Calculated properties

AM05 gives SnHfSe2S2 (space group Cm, monoclinic) (remark: doubtful) an electron effective mass m* of 0.44 m0.